Computed values

P4/nmm SrHCl(001) on P42/mnm SnO2(110)
functional: r²SCAN+rVV10
work of separation: 0.612 J/m²
shortest distance across: 2.57 Å
interface dipole: -0.553 eV

tetragonal NiF2(110)/rhombohedral CuInO2(01-12) stack
functional: r²SCAN+rVV10 with HSE06 band edges
valence offset (film less substrate): -2.63 eV
conduction offset (film less substrate): 1.68 eV

InOBr on arsenene
functional: r²SCAN+rVV10 with HSE06 band edges
remark: this method failed a lab check: barrier for holes
hole barrier from the lower sheet into the upper: 2.24 eV

Hf3Mo/a-ZrO2 interface
functional: r²SCAN
remark: a learned potential made the glass; this method failed a lab check: effective work function on HfO₂
effective work function: 3.66 eV

R-3m CaCN2(01-12) on R-3m Sb2Te2Se(0001)
functional: r²SCAN+rVV10 with HSE06 band edges
valence offset (film less substrate): -0.826 eV
conduction offset (film less substrate): 3.82 eV

MoSSe on Mo0.5W0.5Se2
functional: r²SCAN+rVV10 with HSE06 band edges
electron barrier from the lower sheet into the upper: 0.0177 eV

trigonal Tm2O2S(0001)/hexagonal MoTe2(0001) stack
functional: r²SCAN+rVV10 with HSE06 band edges
remark: 4f levels left out
valence offset (film less substrate): -0.745 eV
conduction offset (film less substrate): 2.18 eV

tetragonal ZrS(001) deposited on orthorhombic CaSO4(010)
functional: r²SCAN+rVV10
remark: this method failed a lab check: work of separation
work of separation: 0.385 J/m²

orthorhombic TlF(201)/cubic Si(110) stack, coincidence cell 2
functional: r²SCAN+rVV10 with HSE06 band edges
valence offset (film less substrate): -2.01 eV
conduction offset (film less substrate): 0.372 eV

4H-SiC covered by a-Al0.6Hf0.4O1.46N0.16
functional: dielectric-dependent PBE0
remark: a learned potential made the glass
computed insulator gap: 6.11 eV

cubic SrO(100)/cubic La2Zr2O7(110) stack
functional: r²SCAN+rVV10 with HSE06 band edges
valence offset (film less substrate): 0.618 eV
conduction offset (film less substrate): -0.154 eV

tetragonal CoPt(100) deposited on SiC(110) [F-43m]
functional: r²SCAN+rVV10
shortest distance across: 2.12 Å
interface dipole: -0.585 eV

Fd-3m TiW(100) [bcc (100)] on P4/nbm BaAl2Te4(100)
functional: r²SCAN+rVV10
shortest distance across: 2.76 Å
interface dipole: 0.0256 eV

C2/c Bi2Ti4O11(100) on Fm-3m NaH(100)
functional: r²SCAN+rVV10
work of separation: 0.299 J/m²
shortest distance across: 2.05 Å
interface dipole: 0.461 eV

Mg0.125Zn0.875O/Cd0.1875Zn0.8125O on Cd0.1875Zn0.8125O(10−10)
functional: HSE06 with spin–orbit coupling
remark: this method failed a lab check: barrier for holes
hole barrier from the first layer into the second: -0.129 eV

cubic Au(110) contact on hexagonal CaIn2P2(10-10)
functional: r²SCAN+rVV10 with HSE06 band edges
remark: this method failed a lab check: a barrier's change between two metals on one substrate
electron barrier: 1.46 eV
hole barrier: -0.322 eV